HSE gives CdGe8Se2 [P-3m1] a theoretical direct gap Eg^dir of 0.53 eV and a theoretical energy gap including spin-orbit interaction of 0.31 eV. HSE gives In2AgSbTe2 [I-4m2] a theoretical direct gap Eg^dir of 0.50 eV.